Computed values

Formula  Space group  System  Theory  Remark  Result
Ruddlesden-Popper Ba3Sn2O7  -  stress-free, space group I4/mmm, the ideal Ruddlesden-Popper cell's axes a ≤ b  LDA  not checked against measurements  mean octahedron–anion–octahedron bond angle 178.8 degrees
HfCl₄ adsorbed on bare Si(111), with adatoms and rest atoms (2×2)  -  associative (non-dissociative) adsorption at 0.65 nm⁻²  r2SCAN+rVV10  this method missed its lab check; partly dissociated, with a bond stretched by over 18%; at best metastable, as a reacted form is lower in r2SCAN+rVV10  adsorption energy (negative if bound) -1.22 eV
a-Ta₂O₅ with a surface OH coverage of 4.7 per nm²  -  reaction C4H12NOSi* + H2 → C4H13NOSi + H* at a full inhibitor layer of bis(dimethylamino)dimethylsilane (bound by SiMe2(NMe2)2 + H* → SiC4H12N* + C2H7N; 3.1 per nm²), 1.27 nm² surface unit cell, gas-phase pressure of 10 Pa  transition-state theory on optB88-vdW//r2SCAN+rVV10  r2SCAN+rVV10 missed its lab check on layers' densities and losses; one patch of a glass that a learned potential made; the slab has a lower form; with estimated vibrations  Arrhenius activation energy for product desorption into the gas phase at 250 °C 1.03 eV; log10 k_des (k_des in s⁻¹) for the gaseous product at 250 °C 9.6
bare Mo(110) surface  -  hexamethyldisilazane adsorbed, slab cell with a surface area of 1.12 nm²  optB88-vdW//r2SCAN+rVV10  not checked against measurements  molecular adsorption energy, E(surface + molecule) − E(surface) − E(molecule) -0.92 eV
corundum (Al₂O₃)  -  Pd atom occupying an Al lattice site  DD-RSH-CAM  -  zero-phonon line energy E_ZPL for capture of an electron by the defect with charge 0 5.67 eV; relaxation energy for electron capture in charge state 0 1.62 eV; average phonon energy for electron capture in charge state 0 92 meV; lower limit of the Huang-Rhys parameter for electron capture at q = 0 17.7; classical barrier for nonradiative electron capture in the 0 charge state 2.52 eV; PL peak position for radiative electron capture by the 0 charge state 4.05 eV
reaction Al(CH3CH(CH2)CH3)2(iPr-amd)* → Al(CH3CH(CH2)CH3)2* + iPr-amd* on Al-terminated θ-CuAl2(001)  -  iPr-amd: N,N'-diisopropylacetamidinate  harmonic transition-state theory on optB88-vdW//rev-vdW-DF2  the same calculation in rev-vdW-DF2 missed its lab check on barriers  base-10 logarithm of the forward reaction rate constant in s⁻¹ at 200 °C 6.9; base-10 logarithm of the forward reaction rate constant in s⁻¹ at 300 °C 7.6; base-10 logarithm of the forward reaction rate constant in s⁻¹ at 400 °C 8.1; base-10 logarithm of the per-site reverse rate constant in s⁻¹ at 300 °C and unit coverages 5.0; log10 of the reactive uptake coefficient per gas-surface collision at T = 300 °C -0.3
Pt(111)/amorphous ZrO₂/Pt(111) stack  -  Zr atom (bonded to 6 O at 2.06 to 2.14 Å; 5.0 Å into the amorphous ZrO2 from the electrode's outer plane) in a stack  r2SCAN ΔSCF  atoms' shifts narrowly missed their lab check; one small model of the interface; the oxide's binding energies are probably too high  E_B^F(Zr 3d, solid) − E_B^V(Zr 3d, ZrF₄ gas) -9.99 eV
α-cristobalite SiO₂(101) with a single-silanol density of 4.9 nm⁻²  -  band of the antisymmetric deformation of CH3 bonded to N (8 modes per cell) at the reacting site before the step O-Hf(C5H5)(NMe2)2* → O-HfH(C5H5)(NMe2)* + MeN=CH2 (earlier: HfCp(NMe2)3 binds at O-H and loses NMe2 as HNMe2), A_cell = 1.6 nm²  r2SCAN+rVV10  such values missed their lab check in r2SCAN+rVV10  harmonic vibrational frequency of the band's lowest mode 1439 cm⁻¹; maximum harmonic wavenumber among the band's modes 1518 cm⁻¹
amorphous InGaZnO₄ cooled from the melt at 270 K/ps  -  O atom (of those within 4 Å) whose 1s level changes most at an O vacancy holding one H (charge +1)  HSE06 ΔSCF on r2SCAN geometries  not checked against measurements; a learned potential made the glass; some sites include a lasting rearrangement of the glass  1σ spread of the O 1s core-level binding-energy shift over 24 sites 0.43 eV
cubic Rh  No. 225  freestanding 0.19-nm-thick (100)-oriented thin film, conduction along [001] at 300 K, thickness of 1 atomic plane  PBEsol on rescaled r2SCAN geometries  not checked against measurements  width-normalized ballistic conductance at ΔE_F = -0.2 eV 7.94 G₀/nm; width-normalized ballistic conductance at ΔE_F = -0.1 eV 7.53 G₀/nm; width-normalized ballistic conductance at ΔE_F = +0.1 eV 7.09 G₀/nm; width-normalized ballistic conductance at ΔE_F = +0.2 eV 6.78 G₀/nm
cubic Ir  No. 225  freestanding 0.67-nm-thick (111)-oriented thin film, 3 atomic layers thick, top surface covered by an ordered hydrogen overlayer at 7.8 atoms nm⁻²  RPBE on rescaled r2SCAN geometries  this method missed its lab check on elements' work functions  work function Φ averaged over both faces 5.25 eV
gaseous PHCl2  -  name: dichlorophosphine  ωB97X-D3(BJ)  -  ZPE 0.342 eV
anosovite-type Ta₃N₅  -  B atom occupying a N lattice site, substitutional on Wyckoff letter c (multiplicity 4), tantalum coordination number 4, mean neighbour distance 2.14 Å  DD-RSH-CAM  an unsure finite-size correction  300 K emission peak width (FWHM) for capture of a VBM hole by the +5 charge state 0.52 eV
scission of CH₃NH₂* into CH₂NH₂* and H* on the (011) face of IrSi terminated by Si (axes b < a < c)  -  -  r2SCAN+rVV10//rev-vdW-DF2  the same calculation in rev-vdW-DF2 missed its lab check  E_a from the adsorbed reactant 1.67 eV; transition-state energy relative to the gas-phase reactant -0.15 eV
hexagonal LuOs₂  No. 194  -  TASK  not checked against measurements  A_FS (sum of spin-up and spin-down) 28.4 Å⁻²; Fermi velocity averaged over the Fermi surface 3.75 ×10⁵ m/s; DOS at E_F 0.943 states/(eV atom)
bare Ru(0001) surface  -  reaction OMe* → H2C=O* + H* (ligand's decomposition on a metal; following MeOH → OMe* + H), lateral cell area of 1.01 nm²  r2SCAN+rVV10  -  change in activation barrier due to zero-point energy -0.17 eV; zero-point vibrational contribution to the energy of reaction -0.16 eV
MFM capacitor at V = 0 (film: Pca21 Hf₀.₅Zr₀.₅O₂ (001), both electrodes: TiN (111) with Ti termination)  -  8 cation planes thick, ordered alloy, rock-salt TiN strained to fit the film, abrupt single-domain model, polarization counted from cubic fluorite, with Ti in place of all the outermost cations at its top interface, at the top electrode  TASK on r2SCAN+rVV10 geometries  the same calculation in r2SCAN+rVV10 missed its lab check; sensitive to spin; includes any change in the interface's bonding  Φ_n(P away from electrode) − Φ_n(P toward electrode) 0.86 eV
O-covered W(110) at a coverage of 4.7 O atoms/nm², starting from the clean surface  -  reaction O(g) → O(surface), A = 0.85 nm² per surface cell  RPBE//r2SCAN+rVV10  r2SCAN+rVV10 missed its lab check  ΔE_r averaged over coverage from 0 to this value -6.74 eV
gaseous CH3CO  -  name: acetyl radical  ωB97M-V//ωB97X-D3(BJ)  -  cation energy change on optimisation from the neutral molecule's geometry -1.55 eV
bare (110) face of NiAl  -  surface Ni atom (bonded to 6 Al and 3 Ni, and to N of the adsorbate; 0.2 Å below the adsorbate-free surface's top heavy atom; one of 2 alike) beside reacted NF3 (split into N (on Al and Ni) and 3 × F (on Al)), adsorbed at an areal density of 1.08/nm²  RPBE ΔSCF on r2SCAN+rVV10 geometries  its lab check passed, but had no case like this; other products may be lower  Ni 2p3/2 binding energy (referenced to the Fermi level, calibrated to one measured line) 852.64 eV; Ni 2p3/2 core-level shift with respect to the substrate line -0.23 eV
zirconium ad-atom on a single freestanding sheet of 2H-phase MoS₂  -  -  dielectric-dependent range-separated hybrid r2SCAN  a further charge may be stable  lowest-energy charge state for a mid-gap Fermi level 1 e; upper limit of the stable charge-state range 2 e; lower limit of the stable charge-state range -1 e
MoCl₅ on NH-terminated TiN(111), with 1 ML NH in the next-layer N sites  -  associative (non-dissociative) adsorption at 1.08 nm⁻²  r2SCAN+rVV10  an idealized termination  shortest H···Cl hydrogen-bond distance (surface N-H donor) 2.41 angstrom; largest adsorption-induced change in Mo-Cl bond length 0.183 angstrom
bare Cu(111)  -  reaction C3H7Cl2Si* → C3H7* + Cl2Si* at a full inhibitor layer of trichloro(propyl)silane (bound by Si(nPr)Cl3 → SiC3H7Cl2* + Cl*; 2.0 per nm²), 1.48 nm² cell  transition-state theory on rev-vdW-DF2//r2SCAN+rVV10  r2SCAN+rVV10 missed its lab check on layers' densities and losses; an unconfirmed saddle; with estimated vibrations  Arrhenius activation energy E_a,f of the forward step, T = 250 °C 1.54 eV; log10(k_f/s⁻¹) at 250 °C -1.3; base-10 logarithm of the per-site forward rate in s⁻¹ at 250 °C, assuming no reverse reaction -1.3
bare C54 TiSi₂(001) surface  -  reaction Ru(tmm)(CO)3 → Ru(tmm)(CO)2* + CO* (Ru(tmm)(CO)3 = tricarbonyl(trimethylenemethane)ruthenium) at a full inhibitor layer of acetic acid (bound by AcOH → C2H3O2* + H*; 3.2 per nm²), less one molecule per cell,, slab cell with a surface area of 1.57 nm²  rev-vdW-DF2//r2SCAN+rVV10  not checked against measurements; a spectator ligand has slipped on or left its metal; the slab has a lower form  reaction energy before product desorption, relative to the separated reactants -0.22 eV
interstitial H in a stack of orthorhombic Hf0.5Zr0.5O2 between TiN(111) electrodes with 5.6 more O per nm²  -  8.1 Å from the electrode's outer plane at interface 1, in the orthorhombic Hf0.5Zr0.5O2, 6.3×10¹³ per cm²  LAK  one site in one model  number of electrons the electrode gains from the defect, from Bader analysis -0.36; Bader charge of the H atom -0.58 e
Cu3Au-type HfIr₃  -  r2SCAN-optimized geometry  PBEsol  -  specific Sharvin conductance, (001) plane 0.961 ×10¹⁵ S/m²; specific Sharvin conductance, (110) plane 0.933 ×10¹⁵ S/m²; specific Sharvin conductance, (111) plane 0.941 ×10¹⁵ S/m²
zinc-blende SiGe  F-43m  B on Ge's site next to a vacancy of Si, an ordered alloy, net spin 1 μB at charge 0 and 2 μB at charge -1  HSE06 + one-dimensional multiphonon theory  the spin is unsure; from an extrapolated curve; other routes probably dominate; such values missed their lab check badly, and real capture can be far faster  direct multiphonon electron capture cross-section at 300 K, charge state 0 4.7e-21 cm²; direct multiphonon electron capture cross-section at 450 K, charge state 0 3.1e-19 cm²; electron trapping coefficient at 300 K via direct multiphonon emission, trap charge state 0 prior to capture 9.6e-14 cm³/s; apparent activation energy for thermally activated electron capture, from σ_n(T) near 300 K, capture at charge 0 0.31 eV
free-standing (001) slab of monoclinic (P21/c) ZrO₂ with 6 cation layers  -  27 Å² surface cell, 2 NH₃ added to each of the top and bottom faces  r2SCAN+rVV10  not checked against measurements  average bond length d_avg in cation layer 1 from the surface (mean of both sides of the slab) 2.154 angstrom; average bond length d_avg in cation layer 2 from the surface (mean of both sides of the slab) 2.142 angstrom; average bond length d_avg in cation layer 3 from the surface (mean of both sides of the slab) 2.143 angstrom
isolated HfO₂(010) slab of 2 cation layers cleaved from the bulk polar orthorhombic Pmn21 phase  -  pristine surface, indexed using lattice parameters 3.4, 5.1 and 3.8 Å  r2SCAN+rVV10  not checked against measurements  effective coordination number (ECoN) of cation layer 1, counted from the surface (average of the two surfaces) 4.7
crystalline InAs (F-43m) containing 6.25 Si_In impurities per hundred In sites (1.1×10²¹ cm⁻³)  -  non-SOC calculation, ordered array of charge-neutral dopants, undoped r2SCAN+rVV10 cell parameters  r2SCAN  not checked against measurements  Fermi level position above the conduction band edge of the undoped host in the rigid-band approximation (RBA) at the same electron count 1.450 eV; Fermi-level density of states N(E_F) for the same number of electrons in rigid host bands 5.3e+21 per eV per cm³
aqueous [Zn(NH₃)₃(OH)]⁺ ion  -  tetrahedral shape, 2S + 1 = 1  ωB97M-V/SMD//B3LYP-D4 with no outer waters  -  q_IAO(Zn) 1.52 e; ⟨q_IAO(NH3)⟩ per ligand 0.11 e; net IAO charge on coordinated hydroxide -0.85 e; highest IAO charge on any H atom 0.371 e
reaction WOCl4(g) + 4 SiH3N(CH3)2(g) → WSi2(s) + 3 CH3NCH2(g) + 2 SiCl2(g) + HCN(g) + CO(g) + 10 H2(g)  -  -  ωB97M(2) with measured sublimation enthalpies and rev-vdW-DF2's formation energy of the solid  the same calculation in ωB97M-V missed its lab check  298 K reaction enthalpy 7.19 eV